La3PtNTe in P21/m
functional: r2SCAN+rVV10
imaginary dielectric function ε_2 (interband only) at 3 eV: 6.7
imaginary dielectric function ε_2 (interband only) at 5 eV: 8.5

K2ScHCl6 in C2/m
functional: r2SCAN+rVV10
average Bader volume per K atom: 21.9 Å^3
average Bader volume per Sc atom: 9.5 Å^3
average Bader volume per H atom: 2.5 Å^3
average Bader volume per Cl atom: 32.0 Å^3

intermetallic TaW2 in Cmcm
functional: DFT (r2SCAN)
Ta-5d N(E_F) per eV per Ta atom: 0.31
W-5d N(E_F) per eV per W atom: 0.29

manganese platinum germanide MnPtGe in P-6m2
functional: DFT (r2SCAN)
calculated energy band gap: 0.00 eV